DFT results

rVV10 gives Cl on the I site in AuI in #67 (1 in every 16 substituted) a substitution energy E$_{sub}$ of 0.00 eV. PBEsol gives C on the As site in Cd$_2$Ge$_2$P$_3$As in #5 (1 in every 4 substituted) (remark: doubtful) a substitution energy E$_{sub}$ of 2.77 eV. LDA predicts that Au on the Ir site in A15 Ti$_3$Ir (1 in every 8 substituted) (remark: doubtful: it includes the strain energy of another functional's geometry) has a substitution energy E$_{sub}$ of 0.67 eV. r2SCAN predicts that Bi on the Te site (site 2 of 3) in ordered ZnSe$_{0.5}$Te$_{0.5}$ in #8 (1 in every 9 substituted) (remark: doubtful) has a substitution energy E$_{sub}$ of 2.14 eV. HSE06 gives Sb on the Ga site in Ta$_2$GaC MAX phase (1 in every 8 substituted) (remark: doubtful) a substitution energy E$_{sub}$ of 1.21 eV. optB88-vdW gives Se on the Br site (site 3 of 3) in Sc$_2$H$_2$ClBr$_3$ in #156 (1 in every 12 substituted) (remark: doubtful: it includes the strain energy of another functional's geometry) a substitution energy E$_{sub}$ of 2.70 eV. r2SCAN predicts that Al on the Sn site in Au$_8$Sn in #139 (1 in every 8 substituted) has a substitution energy E$_{sub}$ of -0.82 eV. LDA gives Ge on the As site in BaZrAs$_2$O$_8$ in #12 (1 in every 8 substituted) (remark: doubtful: it includes the strain energy of another functional's geometry) a substitution energy E$_{sub}$ of 0.75 eV. r²SCAN+D4 predicts that Cd substituting for Zn in ZnInAsSe in R3m (1 in 7) has a substitution energy E$_{sub}$ of 0.01 eV. r²SCAN+SOC gives Sn on the Al site in RuNiGaAl in #47 (1 in every 8 substituted) a substitution energy E$_{sub}$ of 2.20 eV. MS1 gives P on the C site in Y$_6$In$_2$C in #225 (1 in every 4 substituted) (remark: doubtful: it includes the strain energy of another functional's geometry) a substitution energy E$_{sub}$ of -0.66 eV. r2SCAN predicts that As substituting for V in WV2O6 in P42/mnm (1 in 8) has a substitution energy E$_{sub}$ of 4.72 eV. SevenNet-l3i5 (machine-learned potential) predicts that Cu on the Ru site in TbRuGa$_3$ in #221 (1 in every 6 substituted) has a substitution energy E$_{sub}$ of 0.25 eV. r2SCAN gives Lu on the Y site in MgYAg$_6$ in #12 (1 in every 4 substituted) a substitution energy E$_{sub}$ of 0.00 eV. LDA gives P on the S site (site 1 of 3) in ordered PbS$_{0.5}$Se$_{0.5}$ in #6 (1 in every 12 substituted) (remark: doubtful: it includes the strain energy of another functional's geometry) a substitution energy E$_{sub}$ of 1.46 eV. PET-OMat-S (machine-learned potential) gives P on the Se site (site 2 of 6) in ordered In$_{1.5}$Al$_{0.5}$Se$_3$ in #8 (1 in every 18 substituted) (remark: doubtful: it includes the strain energy of another functional's geometry) a substitution energy E$_{sub}$ of 2.10 eV. MACE-MPA-0 (machine-learned potential) gives Sb on the Nb site in Zr$_5$NbCN$_5$ in #123 (1 in every 4 substituted) a substitution energy E$_{sub}$ of 4.77 eV. HSE06 gives Cu on the Zn site (site 3 of 3) in Hg$_3$Zn$_3$S$_4$Se$_2$ in #25 (1 in every 6 substituted) a substitution energy E$_{sub}$ of 2.04 eV. LDA gives P on the Te site (next to 1 Cd and 3 Hg) in Cd$_3$HgS$_2$Te$_2$ in #160 (1 in every 8 substituted) (remark: doubtful: it includes the strain energy of another functional's geometry) a substitution energy E$_{sub}$ of 0.72 eV. PET-OMAD-S (machine-learned potential) gives Ge on the Ga site (8-fold site) in La$_2$Pt$_4$PdGa$_3$ in #21 (1 in every 9 substituted) (remark: doubtful: the cells may differ in a second way, such as a distortion that only some of them made, so their differences needn't come from the stated change) a substitution energy E$_{sub}$ of -0.01 eV. r2SCAN predicts that P on the S site in TiS in #187 (1 in every 27 substituted) has a substitution energy E$_{sub}$ of 0.98 eV. vdW-DF-cx predicts that Nb on the W site (next to 8 W) in Ta$_4$W$_5$ in #139 (1 in every 15 substituted) (remark: doubtful: it includes the strain energy of another functional's geometry) has a substitution energy E$_{sub}$ of 0.09 eV. PBEsol predicts that Ga on the B site (site 3 of 3) in Hf$_2$B$_3$ in #63 (1 in every 30 substituted) has a substitution energy E$_{sub}$ of 1.96 eV. BEEF-vdW gives Re on the Mn site in MnPd$_3$Al$_4$ in #123 (1 in every 4 substituted) (remark: doubtful: it includes the strain energy of another functional's geometry) a substitution energy E$_{sub}$ of 0.08 eV.